Simulation summary

formula & symmetry & theory & result \\
\hline
Yb(IO$_{3}$)$_{3}$·2H$_{2}$O & P$\bar{1}$, No. 2 & r²SCAN+rVV10 & stiffness matrix element C$_{45}$ -3.6 GPa; stiffness matrix element C$_{46}$ -3.6 GPa; stiffness matrix element C$_{56}$ 1.4 GPa \\
Ba$_{6}$PoO$_{8}$ & Fm$\bar{3}$m, No. 225 & r²SCAN & m$_{e}$* (DOS) 1.7 m₀; N$_{C}$ (300 K) 5.4e+19 cm^-3; energy separation between the two lowest conduction bands 0.00 eV; effective mass of holes 2.1 m₀; m$_{h}$* (DOS) 8.5 m₀; hole effective density of states (Nv) at room temperature 6.2e+20 cm^-3 \\
RbCeAgS$_{3}$ & Cmcm, No. 63 & r²SCAN+rVV10 & nearest-neighbour bond length d(Ag–S) 2.48 Å; nearest-neighbour bond length d(Ce–S) 2.76 Å; nearest-neighbour bond length d(Rb–S) 3.31 Å \\
ordered Mg$_{3}$In$_{0.8}$Ga$_{0.2}$ & P4/mmm, No. 123 & r²SCAN & ⟨q$_{Bader}$⟩(Mg) 1.12 e; ⟨q$_{Bader}$⟩(In) -3.35 e; ⟨q$_{Bader}$⟩(Ga) -3.42 e \\
Ba$_{2}$Pt$_{6}$GaP & R$\bar{3}$m, No. 166 & r²SCAN & density of states at the Fermi energy 0.39 per eV per atom \\
Ta$_{5}$Ru$_{6}$Al & Immm, No. 71 & r²SCAN & unscreened plasma energy of the conduction electrons 3.46 eV; minimum unscreened plasma energy over polarizations 2.90 eV; energy of the lowest-lying plasmon 23.53 eV; solar absorptivity of the opaque material 44 %; luminous transmittance T$_{lum}$ for a 10 nm thin film 17 %; spectral width of the hyperbolic regime 0.00 eV \\
LiInUBr$_{6}$ & P$\bar{3}$1c, No. 163 & r²SCAN+U & hull distance 56 meV per atom; volumetric mass density 4.40 g cm⁻³ \\
TlRhUS$_{3}$ & Cmcm, No. 63 & r²SCAN & n(Tl 6s) per atom summed over filled states 1.9; thallium 6s band centre (filled states only, Fermi level at zero) -5.06 eV; n(Tl 6p) per atom summed over filled states 0.9; n(Rh 4d) per atom summed over filled states 8.1; rhodium 4d band centre (filled states only, Fermi level at zero) -2.45 eV; n(U 6d) per atom summed over filled states 2.7 \\
CaNi$_{4}$Cu & F$\bar{4}$3m, No. 216 & r²SCAN & ⟨q$_{Bader}$⟩(Ca) 1.28 e; ⟨q$_{Bader}$⟩(Ni) -0.31 e; ⟨q$_{Bader}$⟩(Cu) -0.04 e \\
HfIr$_{2}$ & I4$_{1}$/amd, No. 141 & r²SCAN & L* 78; a* 1; b* value 0.00; C* value in CIELAB color space 2 \\
BiF$_{4}$ & I4/mmm, No. 139 & r²SCAN+rVV10 & electric field gradient V$_{zz}$ at F 15.2 ×10²¹ V/m²; electric field gradient asymmetry η at the fluorine nucleus 0.31 \\
TaV$_{4}$Sb$_{4}$ & I4/m, No. 87 & r²SCAN & nearest-neighbour bond length d(V–Sb) 2.71 Å; nearest-neighbour bond length d(Ta–V) 2.82 Å \\